We ran PBEsol on Sn$_2$PbSi [Pmm2] (+0.75% axial strain in the [010] direction) and found that its atomic volume is 32.3 Å³ per atom.
We ran PBE on In$_2$AlGaO$_6$ [R3] (+2.4% equibiaxial strain in (0001)) and found that its strain energy is 14.27 meV atom⁻¹ and its avg. in-plane stress (+ = tension) is 8.501 GPa.
When Pb$_4$GeSe$_3$Te$_2$ [Cm] is calculated with PET-OMAD-S (machine-learned potential), the formation enthalpy is -0.38 eV/atom.
When Ni$_2$OTe [P3m1] (at the lattice parameters of Mn$_2$OTe) is calculated with PBEsol, the magnetic moment per atom is 0.41 μ_B/atom.
When HfSi$_4$CGe$_4$ [R3m] (P = 5 GPa) is calculated with PBEsol, the mean density of states in a window of roughly ±0.2 eV centred on E$_F$ is 0.393 states/eV per atom.
We ran PBEsol on Ag$_5$Cl$_3$I$_2$ [Immm] (+1% equibiaxial strain in (001)) and found that its electron band mass is 0.20 mₑ.
When Mg$_2$SrSn$_2$S$_5$ [I4/mmm] is calculated with PBE (remark: doubtful: the gap is so narrow that the bands may be inverted), the directional harmonic mean hole mass ⟨1/m$_h$*⟩⁻¹ is 0.093 mₑ.
When As3Sb [Pm] is calculated with PET-OMat-S (machine-learned potential), the formation enthalpy is 0.02 eV/atom.
When Pb$_2$TeS [Ima2] is calculated with optB88-vdW (remark: doubtful: it includes the strain energy of another functional's geometry), the formation enthalpy is -0.37 eV/atom.
We ran PET-OMat-S (machine-learned potential) on Al3AsSb2 [Imm2] (+0.8% biaxial strain in the (001) plane) and found that its strain energy is 0.975 meV atom⁻¹ and its avg. in-plane stress (+ = tension) is 0.674 GPa.
We ran PBE+U on Pb3ZrTi2O9 [Cmmm] (remark: doubtful) and found that its directional harmonic mean hole mass ⟨1/m$_h$*⟩⁻¹ is 0.495 mₑ.
When rhombohedral BiAlO3 [R3c] (started as P1) is calculated with HSE06@PBE, the calculated smallest direct gap is 4.049 eV.
When GaIn$_4$P$_4$As [R3m] is calculated with SevenNet-0 (machine-learned potential), the elastic stiffness constant C$_{44}$ is 20.03 GPa, the polycrystalline Poisson's ratio ν (Hill average) is 0.305, the empirically estimated Vickers hardness is 3.613 GPa, the isotropic aggregate V$_P$ is 4.269 km s⁻¹, the shear sound speed (polycrystalline) is 2.263 km s⁻¹ and the θ$_D$ from elastic constants is 254.6 K.
We ran PBE+D3 on NaGe$_3$P$_3$ [Pmc2$_1$] (remark: doubtful) and found that its directional harmonic mean hole mass ⟨1/m$_h$*⟩⁻¹ is 0.615 mₑ.
When K$_2$ZnO$_2$ [Immm] is calculated with PBEsol, the softest optical mode frequency at q = 0 (negative if unstable) is -138.4 cm⁻¹.
When Hf$_3$CN$_2$ [C2/m] (C2/m ordering, 44% unlike pairs) is calculated with SCAN, the mean density of states in a window of roughly ±0.4 eV centred on E$_F$ is 0.235 states/eV per atom.